When oxygen-vacancy–hydrogen complex near the interface of an amorphous Al₂O₃ film on amorphous InGaZnO₄ (1.4 Å into the amorphous Al2O3 from interface 2) is calculated with HISS (remark: one site in one model; a nearby site is lower; a lower state of another sort isn't counted; a lower structure may be missing; the passivant doesn't stay bonded at the defect; includes a wider rearrangement of the stack; its depth differs with its charge; not checked against measurements), the DFT reaction energy of passivation against H₂ molecules, EF at mid-gap in amorphous InGaZnO₄ (negative values exothermic) is -1.58 eV. We ran HISS on substitutional Al on an Zn site with added H near the amorphous HfO₂/amorphous InGaZn₄O₇ interface (0.1 Å into the amorphous InGaZn4O7 from interface 1) (remark: one site in one model; not checked against measurements) and found that its DFT reaction energy of passivation against H₂ molecules, EF at mid-gap in amorphous InGaZn₄O₇ (negative values exothermic) is -1.96 eV. When an O vacancy with added 2 H near the interface of amorphous SiO₂ on amorphous InGaZnO₄ (model 2) (0.5 Å into the amorphous InGaZnO4 from interface 2) is calculated with DFT (r2SCAN) (remark: one site in one model; the defect moves or rebonds away from this site; a lower structure may be missing; the passivant doesn't stay bonded at the defect; a nearby site is lower; a lower state of another sort isn't counted; includes a wider rearrangement of the stack; an unsure charge correction; not checked against measurements), the DFT reaction energy of passivation against H₂ molecules, EF at mid-gap in amorphous InGaZnO₄ (negative values exothermic) is -1.63 eV.